Simulation summary

compound & system & functional & remark & log10 of the rate constant of molecular desorption in s⁻¹ (150 °C) \\
\hline
bare W(110) slab & tetrakis(tert-butoxo)hafnium adsorbed on a full inhibitor layer of 3-hexyne (bound by hexyne → C6H9* + ½ H2; 3.4 per nm²), less one molecule per cell,, supercell area of 1.48 nm² & transition-state theory on rev-vdW-DF2//r2SCAN+rVV10 & not checked against measurements; its electronic state is in doubt; with estimated vibrations & 11.7 \\